Q: What does ωB97X-D3(BJ) give for the transition state of the gas-phase abstraction Ru(C2H5)Cp(CO)2 + H → Ru(CH3CH)Cp(CO)2 + H2 (reaction path with spin multiplicity 2)?
A: The imaginary frequency magnitude is 1252 1/cm, the Hirshfeld charge of the first reactant fragment is 0.06 e and the total spin population on the atoms of the first reactant is 0.57.

Task: estimate the rev-vdW-DF2//r2SCAN+rVV10 result for bis(N,N'-diisopropylacetamidinato)nickel adsorbed on hydroxylated α-Al2O3(0001), with 15.3 bridging OH per nm² (undissociated, 0.73 molecules/nm²) (remark: not checked against measurements).
Answer: E_slab+ads − E_slab − E_ads,free -1.14 eV

Q: What does RPBE give for the Si vacancy on Si-terminated C49 ZrSi2(021) (ideal cut) (remark: not checked against measurements; another, rearranged cut of this plane is lower; this ideal face wouldn't be stable in equilibrium)?
A: The effective formation energy E_f,eff at T = 300 °C, referenced to the stoichiometric bulk is 0.39 eV.

Task: estimate the HSE06 on r2SCAN geometries result for an O atom (bonded to 2 In and 1 Ga; to 3 In and 1 Ga without the defect; 3.43 Å from the defect) at interstitial H (charge -1; as H on metal; nearest metals In at 1.8 Å, In at 2.0 Å, Ga at 2.4 Å, In at 2.9 Å and In at 3.5 Å) in a-InGaO (In:Ga = 3:1) (remark: such values missed their lab check; a learned potential made the glass; usually not the lowest form at this charge; includes a lasting rearrangement of the glass).
Answer: ¹⁷O quadrupole coupling C_Q (eQV_zz/h) 3.79 MHz

Task: estimate the r2SCAN meta-GGA result for NaAuSn [Pnma, #62] (DFT-r2SCAN optimised structure, b_0 < a_0 < c_0).
Answer: areal ballistic conductance for transport normal to the (001) plane 0.300 ×10¹⁵ S/m², areal ballistic conductance for transport normal to the (100) plane 0.230 ×10¹⁵ S/m², areal ballistic conductance for transport normal to the (010) plane 0.349 ×10¹⁵ S/m², areal ballistic conductance for transport normal to the (110) plane 0.317 ×10¹⁵ S/m², areal ballistic conductance for transport normal to the (101) plane 0.280 ×10¹⁵ S/m² and areal ballistic conductance for transport normal to the (011) plane 0.341 ×10¹⁵ S/m²

Q: What does PBEsol ΔSCF on r2SCAN+rVV10 geometries give for a surface W atom (bonded to H and 10 W, and to Si of the adsorbate; level with the adsorbate-free surface's top heavy atom; one of 3 alike) beside the adsorbed product of the step SiH4 → SiH3* + H* on adsorbate-free W (110) facet (at a coverage of 0.88/nm²) (remark: its lab check passed, but had no case like this; the product may have lower forms)?
A: The Fermi-referenced W 4f7/2 XPS binding energy calibrated to a single measured peak is 31.11 eV and the W 4f7/2 CLS relative to the substrate component is -0.29 eV.

Q: What does transition-state theory on r2SCAN+rVV10 give for the reaction Mo(PhEt)2 → C16H19Mo* + H* (by C-H scission; Mo(PhEt)2 = bis(ethylbenzene)molybdenum) at a full inhibitor layer of (dimethylamino)trimethylsilane (bound by SiMe3(NMe2) → SiC5H14N* + ½ H2; 2.0 per nm²), less one molecule per cell, on bare (110) face of molybdenum (cell footprint 1.54 nm², gas pressure set to 10 Pa) (remark: not checked against measurements; with estimated vibrations)?
A: The activation energy for reaction out of the adsorbed state from the Arrhenius equation at 250 °C is 0.12 eV, the log10 of the pre-exponential factor for the reaction from the adsorbed state in s⁻¹ at 250 °C is 13.1, the decadic logarithm of the rate coefficient in s⁻¹ for reaction out of the adsorbed state at 250 °C is 11.9 and the log10 of the rate constant of the reverse reaction in s⁻¹ at 250 °C is 9.5.

Task: estimate the ωB97M-V//r2SCAN+rVV10 result for atomic Cl adsorbed on amorphous SiO2 with 2.1 OSiMe3 and 2.1 OH per nm² (surface coverage 0.69 /nm²) (remark: not checked against measurements; distant slab atoms move, so it may depend on the cell's size; one small patch, and a learned potential made the glass; the surface is metastable, as it has a lower form; at best metastable, as a reacted form is lower in r2SCAN+rVV10).
Answer: E_slab+ads − E_slab − E_ads,free -0.17 eV and adsorption energy relative to ½ Cl2 1.08 eV

Q: What does transition-state theory on CCSD(T)//PBE0-D3(BJ) give for the gas-phase reaction AlCl2(StBu) → AlCl2(SH) + Me2C=CH2 (remark: not checked against measurements)?
A: The base-10 logarithm of the high-pressure limiting rate constant (in s⁻¹) at 200 °C is -9.4, the base-10 logarithm of the high-pressure limiting rate constant (in s⁻¹) at 300 °C is -5.2 and the base-10 logarithm of the high-pressure limiting rate constant (in s⁻¹) at 400 °C is -2.2.

Task: estimate the B3LYP-D4/C-PCM result for the second transition state in the aqueous oxidation of the Si-Si bond of Si(OSiH3)(SiH3)2-SiH3 (a cluster model of silicon under its native oxide) by H2O2 (3 further explicit waters, etchant at 1 mol/L, multistep oxidation; at this point: Si-O forms, Si-Si breaks, O-O breaks and H transfer).
Answer: length of the Si–Si bond to the leaving group 2.521 Å and imaginary frequency magnitude 416 1/cm

Q: What does LAK on r2SCAN geometries give for an O atom (bonded to 3 Ga at 1.85 to 2.07 Å) in amorphous In-Ga-Zn oxide (In:Ga:Zn = 2:2:1) (defect-free, quenched sample 3) (remark: such values missed their lab check; a learned potential made the glass)?
A: The ¹⁷O quadrupole coupling C_Q (eQV_zz/h) is 5.02 MHz.

Task: estimate the HSE06 hybrid DFT result for Li_Zn–Si_Ga in InGaZnO4 (IGZO) [P2/m, #10] (Ga and Zn ordered in rows, charge +1, spin 1/2, about C1 symmetry, nucleus: Zn with 4 O at 1.97 to 2.03 Å, 2.03 Å from the atom with the most spin) (remark: the isotropic part lacks core polarization).
Answer: ⁶⁷Zn isotropic hyperfine interaction A_iso -13.7 MHz and Zn-67 anisotropic HFCC A_dip (A∥ = A_iso + 2A_dip) -0.74 MHz

Q: What does rev-vdW-DF2//r2SCAN+rVV10 give for the reaction O-H* + SiMe3(NMe2) → O-SiMe3* + HNMe2 (first ligand exchange) on hydroxylated MgO(111), with 13.1 bridging OH per nm² (0.91 nm² cell) (remark: r2SCAN+rVV10 missed its lab check on barriers; a lower path may exist; other bonds change too; the saddle covers only part of the step)?
A: The barrier height referenced to the adsorbed state is 1.88 eV, the E_TS relative to separated reactants is 1.37 eV, the energy barrier of the reverse surface reaction, from adsorbed products is 2.56 eV and the overall energy barrier including desorption (largest rise from any state to a later one) is 1.88 eV.

Task: estimate the r2SCAN-D4//ωB97X-D3(BJ) result for the gas-phase dissociative electron attachment e⁻ + ZnCl(NEtMe) → Zn(NEtMe) + Cl⁻ (remark: not checked against measurements).
Answer: thermodynamic energy threshold E_thr at 0 K 1.02 eV

Task: estimate the PBEsol on rescaled r2SCAN geometries result for a free-standing (100) nanofilm (thickness 1.21 nm) of TaAs (tantalum arsenide) [I41md, #109] (7 ML thick) (remark: this method missed its lab check on elements' work functions).
Answer: work function Φ 4.74 eV

Task: estimate the DFT (PBEsol) result for polar orthorhombic (Pca21) HfO2 with Ga on 12.5% of the cation sites and Ta on 12.5% of the cation sites (stress-free, one quasi-random Hf24Ga4Ta4O64 cell, single domain, axis 1 the long one and 3 along the polarization as counted from fluorite) (remark: not checked against measurements; uncertain, as one strain is very soft; functionals disagree widely).
Answer: d33 -1.9 pm/V

Task: estimate the r2SCAN meta-GGA result for YRuB2 [Pnma] (r2SCAN structure, axes b < a < c).
Answer: areal ballistic conductance for transport normal to the (001) plane 0.323 ×10¹⁵ S/m², areal ballistic conductance for transport normal to the (100) plane 0.353 ×10¹⁵ S/m², areal ballistic conductance for transport normal to the (010) plane 0.379 ×10¹⁵ S/m², areal ballistic conductance for transport normal to the (110) plane 0.353 ×10¹⁵ S/m², areal ballistic conductance for transport normal to the (101) plane 0.347 ×10¹⁵ S/m² and areal ballistic conductance for transport normal to the (011) plane 0.363 ×10¹⁵ S/m²

Q: What does DD-RSH-CAM give for Mg_i in B-tantala [C2/c, #15] (remark: a lower state may be missing; this method missed its lab check)?
A: The (+1/+2) CTL above the VBM is 5.11 eV and the (+1/+2) CTL below the CBM is 0.54 eV.

Task: estimate the r2SCAN meta-GGA result for ZrO2 in the tetragonal P42/nmc structure with Sc replacing 6.25% of the cations, charge-balanced by vacancies on 1.56% of the O sites (epitaxially strained to the (111) plane of the polar phase at -2% biaxial strain, in its own lowest-energy orientation, single Zr30Sc2O63 SQS) (remark: not checked against measurements).
Answer: average high-frequency dielectric constant ε_∞ 5.00

Task: estimate the optB88-vdW//rev-vdW-DF2 result for Mo(NH2)Br4*-to-Mo(HBr)(NH)Br3* conversion on Mo/N-terminated beta-Mo2N(001) (remark: this method puts whole depositions too far uphill).
Answer: ΔE_rxn (species adsorbed separately) 1.45 eV

Q: What does r2SCAN+rVV10 give for the removal of one surface atom as NH3(g) on rearranged form of amorphous Si3N4 with NH2 and NH, after adsorbing 6.9 HCl per nm² (1.16 nm² cell) (remark: not checked against measurements; a rebuilt layer, which a real surface needn't reach; an upper bound; one patch of a glass that a learned potential made)?
A: The lowest removal energy found among the sites, with any ligands supplied by the surface is 1.36 eV.

Task: estimate the HSE06 on r2SCAN+rVV10 geometries result for antipolar orthorhombic (Pbca) Hf0.5Zr0.5O2 doped with 6.25 cat.% Ce (epitaxially strained to the (001) plane of the polar phase at 0% biaxial strain, in its own lowest-energy orientation, single Hf15Zr15Ce2O64 SQS) (remark: not checked against measurements).
Answer: shift of the highest occupied level from its position in the polar Pca2_1 film, using anion alignment -0.12 eV and CBM position referenced to the CBM of the polar Pca21 film, using anion alignment 0.04 eV

Q: What does r2SCAN meta-GGA give for an O atom (bonded to 1 In and 3 Zn; 2.73 Å from the defect) at interstitial H (charge -1; as H on metal; nearest metals Ga at 1.6 Å, In at 2.2 Å, Zn at 2.5 Å, In at 3.4 Å and Ga at 3.5 Å) in amorphous In-Ga-Zn-O (In:Ga:Zn = 1:1:4) (remark: such values missed their lab check; a learned potential made the glass; usually not the lowest form at this charge; includes a lasting rearrangement of the glass)?
A: The ¹⁷O quadrupole coupling C_Q (eQV_zz/h) is -2.14 MHz and the quadrupolar asymmetry is 0.79.

Task: estimate the r2SCAN meta-GGA result for amorphous-phase Ti37Al27C36 (non-spin-polarized) (remark: not checked against measurements; a learned potential made the glass; rough, from one cell).
Answer: bulk modulus 140 GPa

Task: estimate the HSE06 hybrid DFT result for C_Al in In3AlAs4 [P-43m, #215] (atomically ordered alloy, each species in equilibrium with its pure elemental phase) (remark: not checked against measurements).
Answer: defect formation energy E^f for a mid-gap Fermi level 5.33 eV, thermodynamically stable charge state at E_F = E_VBM + E_g/2 1 e and defect formation energy at the valence band maximum (q = +1) 4.81 eV

Task: estimate the DFT-LDA result for a 4-layer stack of WSi2N4 in AbBcBbA BcCaCcB CaAbAaC AbBcBbA stacking (stacking written from the bottom layer up, anion sites capitalized) (remark: not checked against measurements; the LDA lacks long-range dispersion).
Answer: binding energy per interface between layers 9.83 meV/Å^2

Task: estimate the B2GP-PLYP-D3(BJ)//ωB97X-D3(BJ) result for dissociative ionization of gas-phase ZnCl2(OH2) by electron impact to give ZnCl(OH2)⁺ + Cl + 2e⁻ (remark: not checked against measurements).
Answer: thermodynamic energy threshold E_thr at 0 K 11.23 eV

Task: estimate the ωB97M-V//ωB97X-D3(BJ) result for the gas-phase dissociation InMe(iPr) → InMe + iPr (remark: not checked against measurements).
Answer: dissociation energy at 0 K 0.70 eV

Q: What does r2SCAN+rVV10 give for the 180° (010) wall between ferroelectric domains of Pca21 orthorhombic Hf0.500Zr0.500O2 (wall without reversal of the tetragonal pattern, polar layer facing polar layer, one random supercell of 216 sites) (remark: not checked against measurements)?
A: The E_DW is 383 mJ/m² and the mean barrier for the wall to move one step, held flat (with oxygen staying in its cation tetrahedron) is 42 mJ/m².

Q: What does a collision-limit estimate on ωB97M(2)//PBE0-D3(BJ) give for the gas-phase reaction Sr(triaz)2 → Sr(triaz) + triaz (triaz: 1,3-diisopropyltriazenido) (remark: not checked against measurements)?
A: The common logarithm of an upper bound on the high-pressure-limit rate constant in s⁻¹ at 200 °C is -23.7, the common logarithm of an upper bound on the high-pressure-limit rate constant in s⁻¹ at 300 °C is -15.9 and the common logarithm of an upper bound on the high-pressure-limit rate constant in s⁻¹ at 400 °C is -10.5.

Task: estimate the r2SCAN with semicore states result for an O atom (bonded to 1 In, 1 Ga and 2 Zn at 1.90 to 2.27 Å) in amorphous In-Ga-Zn-O (In:Ga:Zn = 4:2:3) (quenched, defect-free, sample ID 3) (remark: such values missed their lab check; a learned potential made the glass).
Answer: ¹⁷O quadrupole coupling C_Q (eQV_zz/h) 1.75 MHz

Task: estimate the ωB97X-D3(BJ) result for gaseous GeMe3(OAc) (name: (acetato)trimethylgermane).
Answer: largest C–Ge–O bond angle 151 ° and ∠O–Ge–O 51 °